{"compound": "K4AgAuAs2", "space_group": "C2/m, #12", "method": "GGA-PBEsol", "conduction-band effective mass [m_e]": 0.31}
{"compound": "Li4BaN2", "space_group": "I4_1/amd, #141", "method": "GGA-PBEsol", "conduction-band effective mass [m_e]": 0.29}
{"compound": "KO3Br", "space_group": "R3m, #160", "method": "r²SCAN+D3(BJ)-ATM", "conduction-band effective mass [m_e]": 0.65}
{"compound": "Na4SiGeO6", "space_group": "Cm, #8", "method": "GGA-PBEsol", "conduction-band effective mass [m_e]": 0.45}
{"compound": "In4AlP3As2", "space_group": "Cm, #8", "method": "LDA", "conduction-band effective mass [m_e]": 0.04}
{"compound": "MgCdB4H16", "space_group": "Cmm2, #35", "method": "LDA", "conduction-band effective mass [m_e]": 0.56}
{"compound": "ZnCd3S3Se", "space_group": "Cm", "method": "optB88-vdW", "conduction-band effective mass [m_e]": 0.10}
{"compound": "GeBi2Te4", "space_group": "R-3m, #166", "system": "2D slab, thickness 1 layer", "method": "r²SCAN+rVV10", "conduction-band effective mass [m_e]": 0.12}
{"compound": "ScInO3", "space_group": "R32, #155", "method": "GGA-PBE", "conduction-band effective mass [m_e]": 0.36}
{"compound": "Mo3S5Se", "space_group": "Cm, #8", "method": "LDA", "remark": "doubtful", "conduction-band effective mass [m_e]": 0.59}
{"compound": "Ga4AlP3Sb2", "space_group": "Cm, #8", "method": "LDA", "conduction-band effective mass [m_e]": 0.23}
{"compound": "NiO8ICl", "space_group": "R3, #146", "system": "2D slab, thickness 1 layer", "method": "rVV10", "conduction-band effective mass [m_e]": 0.53}
{"compound": "Th2SiGeO8", "space_group": "I-4m2, #119", "method": "revTPSS", "conduction-band effective mass [m_e]": 0.64}
{"compound": "W2Mo2S2Te5Se", "space_group": "Pm, #6", "method": "PBE+D3(BJ)", "conduction-band effective mass [m_e]": 0.45}
{"compound": "Ti3VO8", "space_group": "Cm", "method": "r²SCAN", "remark": "doubtful", "conduction-band effective mass [m_e]": 5.16}
{"compound": "CdI2", "space_group": "R3m, #160", "system": "2D slab, thickness 1 layer", "method": "r²SCAN+rVV10", "conduction-band effective mass [m_e]": 0.47}
{"compound": "ZnSn3O4", "space_group": "I4mm, #107", "system": "2D slab, 3-layer slab", "method": "r²SCAN+D3(BJ)", "conduction-band effective mass [m_e]": 1.00}
{"compound": "1T-HfS2", "system": "2D slab, 4-layer slab", "method": "LDA", "conduction-band effective mass [m_e]": 0.43}
{"compound": "YScTa2O8", "space_group": "P2, #3", "method": "mBJ", "remark": "doubtful", "conduction-band effective mass [m_e]": 2.34}
{"compound": "1T-SnS2", "system": "2D slab, 3-layer slab", "method": "LDA", "conduction-band effective mass [m_e]": 0.37}
{"compound": "TlF-I", "space_group": "P4/nmm, #129", "method": "rev-vdW-DF2", "conduction-band effective mass [m_e]": 0.36}
{"compound": "BiSbSeTe2", "space_group": "P2/m, #10", "system": "2D slab, 2-layer slab", "method": "r²SCAN", "conduction-band effective mass [m_e]": 0.10}
{"compound": "ordered Sn0.5Si0.5O2", "space_group": "C222_1, #20", "method": "revPBE+D3(BJ)", "conduction-band effective mass [m_e]": 0.61}
{"compound": "InGaAl2Sb4", "space_group": "Pm", "method": "r²SCAN", "conduction-band effective mass [m_e]": 0.07}